Simulation summary

Q: What does LAK give for Nb3ZrSi4 (Pm, #6)?
A: The density of states within about 0.2 eV of the Fermi level is 0.484 states/eV per atom.

Task: estimate the PBE result for RhCo (P-6m2, #187).
Answer: net moment 1.26 μB per atom